Simulation summary

r2SCAN ΔSCF on r2SCAN+rVV10 geometries gives a surface Zn atom (bonded to 2 O and F, and to Cl of the adsorbate; 1.2 Å below the adsorbate-free surface's top heavy atom) beside reacted SiH2Cl2 (split into ClFH2Si (with F from the slab, with no bond to the surface) and Cl (on Zn)) on wurtzite ZnO(10-10) fluorinated to 11.9 F/nm² (adsorbed at a surface density of 0.75 × 10¹⁴ per cm²) (remark: its lab check passed, but had no case like this; the surface is metastable, as it has a lower form; other products may be lower) a Zn 2p3/2 CLS relative to the substrate component of 0.35 eV, a Zn 2p3/2 XPS shift due to initial-state effects, measured from the substrate's own peak of -0.11 eV and a relaxation contribution to the Zn 2p3/2 chemical shift with respect to the substrate peak of 0.46 eV.